DFT results

Crystal; Symmetry; Case; Method; Remark; Result; experiment
beta-trisilicon tetranitride; -; Ga_Si, 1 in 12; PBE0; doubtful; "total spin magnetic moment of the cell 0.500 Bohr magnetons; largest on-site spin moment 0.239 Bohr magnetons"; -
YScInN3; Imm2; (010) surface, 9.4 Å film; optB88-vdW; -; EA 2.88 eV; -
AlBN₂; P3m1; -; HSEsol; -; calculated minimum direct band gap 6.563 eV; -
In3P2As; P3m1; neutral In vacancy (site 6 of 6), 36-atom cell, from the pure elements; r2SCAN+D3(BJ); doubtful: it includes the strain energy of another functional's geometry; ΔEf 4.32 eV; -
Cd3Se2Te; P-3m1; Br substituting for Te, 1 in 4; GGA-PBE; -; electronic DOS in a window of about ±0.4 eV centered on the Fermi energy 0.147 states/eV per atom; -
alpha-LiAlSi₂O₆; -; -; GGA-PBEsol; -; formation energy -2.89 eV/atom; formation enthalpy -3053.5 kJ/mol (spodumene, 298.15 K)
InLiO; P4/mmm; F_O, 1 in 8; r²SCAN; -; electronic DOS in a window of about ±0.4 eV centered on the Fermi energy 0.124 states/eV per atom; -
rock-salt YSb; Fm-3m; -; rev-vdW-DF2; -; electronic DOS in a window of about ±0.2 eV centered on the Fermi energy 0.145 states/eV per atom; -
Hf2ZrSe5Te; -; neutral Zr-on-Se antisite (site 4 of 5) in a sheet, 27-atom cell; GGA-PBEsol; -; electronic DOS in a window of about ±0.4 eV centered on the Fermi energy 0.385 states/eV per atom; -
MnFe₂Co₄Ni₅; Pmmm; -; GGA-PBEsol; -; formation energy -0.03 eV/atom; -
γ-indium sulphide; P3̄m1; 2D sheet, 2 layers; HSE06@PBE; -; IP 7.36 eV; -
elemental iron (Fe); Fm3̄m; -; GGA-PBEsol; doubtful; net magnetic moment μ 0.09 μB per atom; Fe (Im-3m): saturation moment per atom 2.216 μB (extrapolated to 0 K)